Calculated properties

- cubic Nb₂Ta in Fd3̄m: HSE mean density of states in a window of roughly ±0.4 eV centred on EF 0.710 states/eV per atom, Hill shear modulus 58.15 GPa, polycrystalline Young's modulus (Hill) 158.9 GPa, C11 295.2 GPa, C12 148.6 GPa, C44 49.78 GPa
- tetragonal ordered Ta₂.₅Nb₀.₅Si in P4̄m2: HSE mean density of states in a window of roughly ±0.4 eV centred on EF 0.756 states/eV per atom, highest Gamma-point phonon wavenumber of the calculated cell 267.6 cm^-1
- monoclinic RhCoNb₁₀ in C2/m, -1.5% isotropic strain within the (100) plane: GGA-PBEsol mean density of states in a window of roughly ±0.4 eV centred on EF 0.893 states/eV per atom, E(ε) − E(0) 6.901 meV per atom, mean in-plane stress σ∥ (positive = tensile) -4.363 GPa
- γ-magnesium silver antimonide: r²SCAN mean density of states in a window of roughly ±0.4 eV centred on EF 0.117 states/eV per atom, highest Gamma-point phonon wavenumber of the calculated cell 187.5 cm^-1
- orthorhombic InB₄As₅ in Imm2: LDA mean density of states in a window of roughly ±0.4 eV centred on EF 0.054 states/eV per atom
- tetragonal Sn₃Ta₄Sc₄Ge in I4mm: AM05 mean density of states in a window of roughly ±0.4 eV centred on EF 0.748 states/eV per atom
- Ir10CoNi in I4/mmm: LDA mean density of states in a window of roughly ±0.4 eV centred on EF 1.135 states/eV per atom, spin polarization around the Fermi energy -8.82 %, max. atomic spin moment ms 1.160 μB
- cubic V₄SiSe₈ in F4̄3m: rMS-RPBEl mean density of states in a window of roughly ±0.4 eV centred on EF 0.308 states/eV per atom, spin polarization around the Fermi energy -66.25 %, max. atomic spin moment ms 1.067 μB
- monoclinic Ga₂AlW₆C₃ in Cm: HSE mean density of states in a window of roughly ±0.4 eV centred on EF 0.483 states/eV per atom, highest Gamma-point phonon wavenumber of the calculated cell 735.9 cm^-1
- Hf4PdIn in P2/m: GGA-PBEsol mean density of states in a window of roughly ±0.4 eV centred on EF 0.785 states/eV per atom, highest Gamma-point phonon wavenumber of the calculated cell 190.7 cm^-1
- tetragonal V₂SiO₅ in I4₁/amd, uniaxially strained by -1.5% along [001]: GGA-PBEsol mean density of states in a window of roughly ±0.4 eV centred on EF 0.599 states/eV per atom, spin polarization around the Fermi energy 78.13 %, max. atomic spin moment ms 1.423 μB, E(ε) − E(0) 1.325 meV per atom, axial stress under uniaxial loading (tensile positive) -2.525 GPa
- trigonal Ti₂Hf₃SSe₉ in P3m1: rVV10 mean density of states in a window of roughly ±0.4 eV centred on EF 0.258 states/eV per atom, Hill shear modulus 23.04 GPa, polycrystalline Young's modulus (Hill) 57.08 GPa, C11 110.9 GPa, C12 24.81 GPa, C13 13.12 GPa
- monoclinic Ga₃LuY₃B in Cm: r²SCAN mean density of states in a window of roughly ±0.4 eV centred on EF 0.628 states/eV per atom, highest Gamma-point phonon wavenumber of the calculated cell 374.2 cm^-1
- Cd5Mn3Se4Te4 in R3m: GGA-PBEsol (remark: not the ground state) mean density of states in a window of roughly ±0.4 eV centred on EF 0.209 states/eV per atom, spin polarization around the Fermi energy -81.43 %, max. atomic spin moment ms 4.424 μB
- monoclinic AlIn₄N₃Sb₂ in Cm: r²SCAN mean density of states in a window of roughly ±0.4 eV centred on EF 0.200 states/eV per atom
- VPd2Pt in P4/mmm: SCAN mean density of states in a window of roughly ±0.4 eV centred on EF 0.874 states/eV per atom, spin polarization around the Fermi energy 55.33 %, max. atomic spin moment ms 1.612 μB